Computed values

Ca3 Mg1 Se4 in Cmmm, no. 65; r2SCAN+rVV10; theoretical density: 3.92 g/cm3; E_compound − E_competing phases: 28 meV atom⁻¹; cohesive energy (E_coh): 4.50 eV/atom
ordered Na₁.₅Li₁.₅NbF₆ in Ia3̄d, no. 230; DFT (r2SCAN); theoretical density: 3.37 g/cm3; E_compound − E_competing phases: 78 meV atom⁻¹; cohesive energy (E_coh): 4.60 eV/atom
Ba4 O5 Ru1 in Immm, no. 71; DFT (r2SCAN); theoretical density: 6.37 g/cm3; cohesive energy (E_coh): 5.28 eV/atom
Ba2 Cs1 Mo2 O12 Re1 in C2/c, no. 15; DFT (r2SCAN); theoretical density: 5.01 g/cm3; E_compound − E_competing phases: 16 meV atom⁻¹; cohesive energy (E_coh): 5.71 eV/atom
As3 B4 P1 in Pmc2₁, no. 26; DFT (r2SCAN); theoretical density: 4.72 g/cm3; E_compound − E_competing phases: 31 meV atom⁻¹; cohesive energy (E_coh): 4.77 eV/atom
ordered Hg₀.₅Zn₀.₅Se₀.₅S₀.₅ in R3m, no. 160; r2SCAN+rVV10; theoretical density: 6.55 g/cm3; E_compound − E_competing phases: 84 meV atom⁻¹; cohesive energy (E_coh): 2.58 eV/atom
C3 Cr1 Hf3 in Cm, no. 8; DFT (r2SCAN); theoretical density: 11.06 g/cm3; E_compound − E_competing phases: 222 meV atom⁻¹; cohesive energy (E_coh): 7.20 eV/atom; density of states at the Fermi energy: 0.17 per eV per atom
ordered Cs₀.₂₅K₀.₂₅Li₀.₅MnAs in P4mm, no. 99; DFT (r2SCAN); theoretical density: 4.26 g/cm3; E_compound − E_competing phases: 10 meV atom⁻¹; cohesive energy (E_coh): 3.11 eV/atom
Ga1 In3 Ni8 Ta1 Te8 in P6₃/mmc, no. 194; r2SCAN+rVV10; theoretical density: 8.21 g/cm3; E_compound − E_competing phases: 95 meV atom⁻¹; cohesive energy (E_coh): 4.00 eV/atom; density of states at the Fermi energy: 0.54 per eV per atom
NaGaSiO4 in P63; DFT (r2SCAN); theoretical density: 3.39 g/cm3; E_compound − E_competing phases: -12 meV atom⁻¹; cohesive energy (E_coh): 5.37 eV/atom
Ni4 Sn3 Zr3 in I4̄m2, no. 119; DFT (r2SCAN); theoretical density: 8.15 g/cm3; E_compound − E_competing phases: 65 meV atom⁻¹; cohesive energy (E_coh): 5.16 eV/atom; density of states at the Fermi energy: 0.40 per eV per atom
Ba2 Ir1 O6 Ta1 in Fm3̄m, no. 225; DFT (r2SCAN); theoretical density: 9.24 g/cm3; cohesive energy (E_coh): 6.29 eV/atom
ordered In₀.₅Ga₀.₅F₂ in Pnma, no. 62; DFT (r2SCAN); theoretical density: 4.33 g/cm3; E_compound − E_competing phases: 142 meV atom⁻¹; cohesive energy (E_coh): 3.85 eV/atom
Ba3 O1 Sb2 in Pbam, no. 55; r2SCAN+rVV10; theoretical density: 5.55 g/cm3; E_compound − E_competing phases: -22 meV atom⁻¹; cohesive energy (E_coh): 4.31 eV/atom
Na1 Pr1 Te2 in I4₁/amd, no. 141; r2SCAN+rVV10; theoretical density: 5.25 g/cm3; E_compound − E_competing phases: 20 meV atom⁻¹
Al1 Co28 in I4̄3m, no. 217; DFT (r2SCAN); theoretical density: 8.79 g/cm3; cohesive energy (E_coh): 4.68 eV/atom; density of states at the Fermi energy: 0.62 per eV per atom